{"formula": "Ca2Mn(OH)6", "sg": "P21/c, No. 14", "xc": "r2SCAN+U, with HSE06's ε∞", "wavenumber of the highest vibrational mode at the Brillouin zone center with TO–LO splitting [cm-1]": 3765, "Δn(0)": 1.04}
{"formula": "nickel cobalt vanadium oxide NiCoV4O12", "sg": "C2, No. 5", "xc": "r2SCAN+U, with HSE06's ε∞", "wavenumber of the highest vibrational mode at the Brillouin zone center with TO–LO splitting [cm-1]": 1039}
{"formula": "CdInON", "sg": "Pca21, No. 29", "xc": "HSE06 hybrid DFT", "enthalpy of formation [eV/atom]": -0.48}
{"formula": "potassium niobium selenide KNbSe2", "sg": "P63/mmc, No. 194", "xc": "r2SCAN+rVV10", "G-modulus [GPa]": 43, "modulus of elasticity in tension [GPa]": 106}
{"formula": "Sr3Pt4Cd7", "sg": "C2/m", "case": "(20-1) surface", "xc": "r2SCAN meta-GGA", "γ_surf [J/m²]": 0.82}
{"formula": "LuZnPO", "sg": "R-3m, No. 166", "xc": "strained cells' levels (r2SCAN, without spin-orbit coupling)", "deformation potential constant for holes [eV]": 3.9}
{"formula": "lithium mercury tin telluride Li2HgSnTe4", "sg": "I-42m, No. 121", "xc": "perturbation theory (r2SCAN)", "ion-clamped dielectric constant passed to AMSET": 8.1}
{"formula": "Ba11(CN2)2N6", "sg": "Pnn2, No. 34", "xc": "r2SCAN meta-GGA", "magnetic moment per atom [Bohr magnetons per atom]": 0.00}
{"formula": "Zr4ON3", "sg": "Pm-3m, No. 221", "xc": "optB86b-vdW", "enthalpy of formation [eV/atom]": -2.12}
{"formula": "plutonium indium antimonide PuIn2Sb", "sg": "P4/mmm, No. 123", "xc": "r2SCAN meta-GGA", "magnetic moment per atom [Bohr magnetons per atom]": 0.00}
{"formula": "monoclinic Ga2S3", "sg": "Cc, No. 9", "experimental value": "density = 3.6 g/cm³, cohesive energy = 3.92 eV per atom (heats of formation)", "xc": "r2SCAN meta-GGA", "density [g/cm3]": 3.56, "energy above the convex hull of competing phases [meV per atom]": -32, "cohesive energy Ec [eV/atom]": 3.70}
{"formula": "barium tantalum oxide BaTa2O6", "sg": "Cmcm, No. 63", "xc": "r2SCAN meta-GGA", "r2SCAN phonon thermal conductivity in the a direction at 300 K from Boltzmann transport theory [W m-1 K-1]": 5.62, "BTE-calculated b-direction phonon thermal conductivity κph at 300 K in r2SCAN [W m-1 K-1]": 1.69, "phonon thermal conductivity along the c axis at 300 K from r2SCAN Boltzmann transport calculations [W m-1 K-1]": 1.70, "thermal-conductivity-weighted median phonon mean free path at 300 K from r2SCAN BTE calculations [nm]": 7.0, "lattice contribution to the thermal conductivity at 300 K (directional average, single isotope per element, r2SCAN + BTE) [W m-1 K-1]": 3.01, "fractional four-phonon contribution to the inverse lifetime of heat-carrying phonons at 300 K from Boltzmann transport theory at the r2SCAN level [%]": 10.4}
{"formula": "MgZrO3", "sg": "R3c", "xc": "derived from HSE06, and from the Bethe-Salpeter equation (on r2SCAN's bands, from G0W0's gap), with any spin-orbit correction", "first bright exciton energy with spin-orbit correction [eV]": 6.22}
{"formula": "Tm2CoIn8", "sg": "P4/mmm", "xc": "DFT (PBEsol)", "cell volume per atom [Å3/atom]": 21.9}
{"formula": "lanthanum bismuth oxide LaBiO3", "sg": "R3c, No. 161", "xc": "HSE06 hybrid DFT", "calculated min. direct gap [eV]": 4.50}
{"formula": "SbSe4I", "sg": "C2/m, No. 12", "xc": "vdW-DF-cx", "density [g/cm3]": 5.54, "density of states at the Fermi level [per eV per atom]": 0.282}